Computed values

| crystal | symmetry | system | method | result | experiment |
|---|---|---|---|---|---|
| MoVTe4 | P-6m2 | - | PBE | density of states within about 0.2 eV of the Fermi level 0.258 states/eV per atom; spin polarisation near the Fermi level -26.09 %; largest spin moment on one atom 0.844 μB | - |
| ZrCoSi4 | Amm2 | on the lattice of ZrPtSi4 | r²SCAN | density of states within about 0.2 eV of the Fermi level 0.585 states/eV per atom | - |
| Ta2AsP | P-6m2 | +2% uniaxial strain along [11-20] | LDA (VWN) | density of states within about 0.2 eV of the Fermi level 0.165 states/eV per atom | - |
| TiSSe | - | isolated sheet | PBE | density of states within about 0.2 eV of the Fermi level 0.262 states/eV per atom | - |
| LiMgIn2 | F-43m | - | revPBE | density of states within about 0.2 eV of the Fermi level 0.511 states/eV per atom; mean Fermi velocity 9.476 10⁵ m/s | - |
| WMo3 | C2/m | biaxial ε∥ = -1%, (010) plane | r²SCAN | density of states within about 0.2 eV of the Fermi level 0.519 states/eV per atom; energy relative to the unstrained cell 5.066 meV/atom; mean in-plane stress, positive in tension -5.009 GPa | - |
| WTiS2Se2 | P3m1 | at 6 GPa | PBE | density of states within about 0.2 eV of the Fermi level 0.311 states/eV per atom | - |
| Pd4In | P-6m2 | - | PBE | density of states within about 0.2 eV of the Fermi level 1.203 states/eV per atom | - |
| Pd | - | - | PBE | density of states within about 0.2 eV of the Fermi level 2.247 states/eV per atom; mean Fermi velocity 2.752 10⁵ m/s; shear modulus (Hill average) 44.70 GPa; Young's modulus (Hill average) 123.4 GPa; elastic constant C11 205.7 GPa; elastic constant C12 155.1 GPa | shear modulus 43.6 GPa (fcc), Young's modulus 113 GPa (fcc), C11 227 GPa (single crystal), C12 177.1 GPa (single crystal, 293 K, ultrasonic) |
| HfMoN2 | P-6m2 | - | r²SCAN | density of states within about 0.2 eV of the Fermi level 0.548 states/eV per atom | - |
| NaPb2S6I | Fm-3m | - | PBE | density of states within about 0.2 eV of the Fermi level 0.865 states/eV per atom | - |
| D022 TiAl3 | I4/mmm | - | r²SCAN | density of states within about 0.2 eV of the Fermi level 0.399 states/eV per atom; mean Fermi velocity 5.044 10⁵ m/s | - |